According to r²SCAN molecular dynamics, the recoil ejection of HF from the surface of free-OH-terminated a-SiO$_{2}$, reconstructed, then dosed with HF at 5.5 nm⁻² (kick along the outward normal to the group HF as a whole, which has no covalent bonds to the surface and whose F lies 2.78 Å below the highest atom, 1.45 nm² cell at 0 K) (remark: not checked against measurements; a learned potential made the glass) has an outward kinetic energy left to the HF once it has escaped (estimated after a recoil of 1.207 eV) of 0.14 eV and an outward kinetic energy left to the HF once it has escaped (estimated after a recoil of 1.346 eV) of 0.29 eV.